DFT results

Si₃₀B₈O₇₂ glass (a borosilicate with cation ratio B:Si = 4:15), one N2 molecule, at one cell's bottleneck, in a ring of 8 Si, 2 B and 10 O atoms, centred 1.86 Å from the nearest atom of the undisturbed glass, closest contact N to O 2.54 Å by r2SCAN+rVV10 (remark: the glass is a bond-switching model) -> jump distance 5.7 Å, net displacement of the most displaced host atom in the barrier-crossing event 0.5 Å, single-hop migration barrier from the shallower site (coarser settings) 0.50 eV, ΔE‡ for that one hop from the deeper to the shallower site (coarser settings) 0.53 eV
TiSi₂O₆ with an amorphous structure, one H2O molecule, at one cell's bottleneck, in a ring of 4 Ti, 6 Si and 10 O atoms, centred 2.05 Å from the nearest atom of the undisturbed glass, closest contact H to O 1.82 Å by r2SCAN+rVV10 (remark: a learned potential made the glass; a lower path may be missing) -> jump distance 1.5 Å, net displacement of the most displaced host atom in the barrier-crossing event 0.6 Å, single-hop migration barrier from the shallower site (coarser settings) 0.03 eV, ΔE‡ for that one hop from the deeper to the shallower site (coarser settings) 0.42 eV